DFT results

U3Si2C2 [I4/mmm], neutral B_i center, periodic cell with 35 atoms | rVV10 | D(E) averaged from about 0.4 eV below to about 0.4 eV above E_F: 1.567 states/eV per atom | spin polarisation near the Fermi level: 28.62 % | total spin moment m_s of the cell: 12.57 μB | highest spin magnetic moment among all atomic sites: 1.315 μB
La3IrNi2Zn3, (10-10)-cut slab, ~12 Å thick, indexed on the ordered crystal's axes, outermost La replaced by Ce | r2SCAN | D(E) averaged from about 0.2 eV below to about 0.2 eV above E_F: 1.035 states/eV per atom | spin polarisation near the Fermi level: 31.15 % | highest spin magnetic moment among all atomic sites: 0.930 μB
In2Sb2Se3Te3 [P1], sheet, 2 layers | HISS | D(E) averaged from about 0.2 eV below to about 0.2 eV above E_F: 0.178 states/eV per atom
ordered ScSe0.5S0.5 [P63/mmc] | r2SCAN | lattice parameter a: 3.722 Å | cell length c: 12.61 Å
LiCaTlSn [F-43m] | r2SCAN | mean atomic volume: 25.4 Å³ per atom
LaAuBi2 [P4/nmm] | PBEsol | D(E) averaged from about 0.4 eV below to about 0.4 eV above E_F: 0.427 states/eV per atom
pyrochlore calcium pyroniobate, Lu_Nb center, 1/8 substitution | PBEsol (remark: doubtful) | total spin moment m_s of the cell: 1.889 μB | highest spin magnetic moment among all atomic sites: 0.346 μB
Mg4IrCu [P4/mmm], neutral C interstitial, 24-atom cell, from the pure elements | AM05 (remark: doubtful: it includes the strain energy of another functional's geometry) | defect formation energy: 1.68 eV
PdNiGe [P-62m], (10-10) surface, 10.8 Å film | HSE12s | vacuum work function: 4.61 eV
CaZn11 [I41/amd], Mg_Zn center (site 1 of 3), 1/22 substitution | r2SCAN | D(E) averaged from about 0.4 eV below to about 0.4 eV above E_F: 0.190 states/eV per atom
NbAu2Zn3 [P4/mmm], (110) facet, film 8.1 angstroms in thickness | r2SCAN | mean nearest-neighbour (NN) spacing: 2.699 Å | z_max − z_min of the slab's atomic positions: 6.376 Å | minimum atomic pair distance r_min: 2.663 Å
CoCu3Ni [Cm] | EAM (force field) | modulus of rigidity (Hill average): 64.47 GPa | modulus of elasticity (Hill average): 165.8 GPa | max. Γ phonon freq. (computed cell): 267.0 cm⁻¹ | Hill-averaged Poisson ratio: 0.286 | aggregate compressional wave velocity V_P: 4.910 km/s | isotropic aggregate V_S: 2.689 km/s
MgIn2As2 [P63/mmc], (11-20) facet, film 8.1 angstroms in thickness | PET-OMat-S (machine-learned potential) | surface energy: 0.46 J m-2
ScTi2Ga4 [I4/mmm], (101) facet, film 8.3 angstroms in thickness | r2SCAN+SOC (remark: doubtful: it includes the strain energy of another functional's geometry) | surface energy: 1.51 J m-2
AuCuF6 [P21/c], (010) facet, film 11.0 angstroms in thickness | SevenNet-0 (machine-learned potential) | surface energy: 0.34 J m-2
Ba8Au2P [C2/m], (110) facet, film 15.9 angstroms in thickness | HSE06 | vacuum work function: 2.25 eV